Within r2SCAN, AlYCa2 (P4mm) is found to have a maximum ρλ over the transport axes of 33.4 ×10⁻¹⁶ Ω m².

Within r2SCAN, CuPd6Ti2 (Fmmm) is found to have a maximum ρλ over the transport axes of 31.3 ×10⁻¹⁶ Ω m².